DFT results

| Compound | Symmetry | Case | Method | Calculated E$_{gap}$ [eV] |
|---|---|---|---|---|
| WAl | Pmma | on the lattice of WIr | r2SCAN+D3(BJ) | 0.00 |